{"compound": "Ag2Cu2TiS4", "space_group": "I-42m", "method": "r²SCAN", "average volume per atom [A^3/atom]": 19.9}
{"compound": "Ce2Ac2O7", "space_group": "Fd-3m", "method": "r²SCAN", "average volume per atom [A^3/atom]": 16.8}